According to optB88-vdW, AgSb2Te4 (space group R-3m) has a mean atomic volume of 31.3 Å³/atom. At the PBEsol+D3(BJ) level, the (010) surface of AgCd2GaSe4 (space group Cm) (10.4 Å film) shows an E_vac − E_VBM of 5.30 eV. At the r2SCAN+D3(BJ) level, a neutral Sn-on-S antisite in TaSnSSe3 (space group P3m1) (24-atom cell, from the pure elements) shows a defect formation energy of 2.56 eV. According to GGA-PBEsol, the (010) surface of Au6Ag5Sn (space group C2/m) (film thickness 13.1 Å) has a work function of 4.63 eV. At the HSE level, an Al_Zn center in MgSc2Zn (space group P4mm) (substituted fraction x = 1/8) shows an energy of substitution of -0.15 eV. At the GGA-PBEsol level, a Pb_Ga center (site 1 of 2) in MgScGa6 (space group P4/mmm) (substituted fraction x = 1/24) shows an electronic DOS in a window of about ±0.4 eV centered on the Fermi energy of 0.414 states/eV per atom. According to HSE, η-manganese(II) nitride (remark: not the ground state) has a calculated Eg of 0.00 eV. According to HSE, Ga7AlP2Sb6 (space group R3m) has a calculated energy gap between occupied and unoccupied states of 0.163 eV. At the HISS level, Ag substituting for Pd (next to 4 Pd and 8 Pt) in IrPt4Pd3 (space group C2/m) (1 in 12) shows an electronic DOS in a window of about ±0.4 eV centered on the Fermi energy of 0.879 states/eV per atom. At the SOGGA11 level, a Ge_In center (site 1 of 2) in Zr5AgIn4 (space group P4/mmm) (substituted fraction x = 1/16) shows an electronic DOS in a window of about ±0.4 eV centered on the Fermi energy of 0.676 states/eV per atom. At the rev-vdW-DF2 level, Ta substituting for Nb in a sheet of NbSn3S8 (1 in 4) (remark: doubtful: it includes the strain energy of another functional's geometry) shows an energy of substitution of -0.40 eV. At the HSE level, the (100) surface of NaAgF2 (space group C2/m) (film thickness 10.9 Å) shows a specific surface energy of 0.17 J/m^2.